Computed values

Sr₂TiPbO₆ [P4/mmm, #123]
functional: PBEsol
E_f: -2.45 eV/atom

SrInSn [Pnma, #62]
functional: PBEsol
E_f: -0.55 eV/atom

In₆P₄SbAs [Cm, #8]
functional: PBEsol
E_f: -0.17 eV/atom

MnFePtNi [P4mm, #99]
functional: PET-OMat-S (machine-learned potential)
E_f: -0.14 eV/atom